clean Pd(111) surface, surface Pd atom (bonded to 9 Pd, and to C of the adsorbate; level with the adsorbate-free surface's top heavy atom; Pd-Pd 2.76 to 2.79 Å, Pd-adsorbate C 2.22 Å) beside intact adsorbed Ru(EtCp)2, coverage 0.95 × 10¹⁴ cm⁻²
functional: r2SCAN on r2SCAN+rVV10 geometries
remark: partly dissociated, with a bond stretched by over 18%
Bader charge of Pd (ground state): 0.01 e
Bader charge of Pd (with the core hole, counting its charge): 0.20 e